Calculated properties

According to optB86b-vdW, a neutral Ti vacancy (VTi) in Ag1 Cu4 Ti1 (F-43m) (24-atom host supercell, chemical potentials taken from the elemental phases) (remark: doubtful: it includes the strain energy of another functional's geometry) has a formation energy of 2.02 eV.

According to hybrid DFT (HSE06), a Ru-on-Sn substitution (RuSn) in cubic BaSnO3 (Pm-3m) (1/8 substitution) has a theoretical gap between filled and empty levels of 1.626 eV, a net spin moment of the cell of 2 μB and a largest spin moment on one atom of 1.560 μB.

According to B1WC, Ag1 Al2 Na1 Se4 (I-4) has a volume of 24.9 Å³ per atom.

According to DFT (PBEsol), Ba4 Cu1 Zn1 (P4/mmm) has a formation energy of -0.03 eV per atom.

According to hybrid DFT (HSE06), Co1 V2 (I4/mcm) has a formation energy of 0.13 eV per atom.

At the DFT (r2SCAN) level, a (100) slab of Ag1 P1 Se1 (Pnma) (18.4 Å thick film) shows a work function of 4.57 eV.

At the hybrid DFT (HSE06) level, a (10-11)-oriented film of As2 La1 Zn2 (~10 Å thick, indexed on the ordered crystal's axes, outermost Zn replaced by Ga) shows a theoretical band gap of 0.00 eV.

According to DFT (LDA), a (10-10) slab of Ni5 Pd1 (P-3m1) (8.8 Å thick film) has a density of states within about 0.2 eV of the Fermi level of 1.784 states/eV per atom, a spin polarisation near the Fermi level of -74.98 % and a largest spin moment on one atom of 0.796 μB.